DFT results

Task: estimate the r2SCAN meta-GGA result for neutral lithium in an interstitial position in RhRb2F6 [P-3m1, trigonal] (calculated in a cell of 27 atoms).
Answer: net spin magnetic moment per cell 2 μB and max. atomic spin moment ms 0.635 μB

Q: What does SOGGA11 give for a substitutional iron impurity at the gallium site (site 2 of 5) in Al3Ga5N7P [P3m1, trigonal] (Fe doping level: 6.67%) (remark: doubtful: the moment doesn't fit the electron count, so bands are partly filled on this k-mesh)?
A: The net spin magnetic moment per cell is 4.059 μB and the max. atomic spin moment ms is 3.381 μB.